DFT results

r2SCAN+SOC run on Hf₆ScInN₂ (space group No. 38) (remark: doubtful: it includes the strain energy of another functional's geometry) finished: E_mix (ref. Hf₃InN and Hf₃ScN, both Cmcm) = 24.82 meV atom⁻¹